Simulation summary

[GW (G0W0 from PBE)] O₃Sr₄ (space group P4̄3m): theoretical band gap = 0.74 eV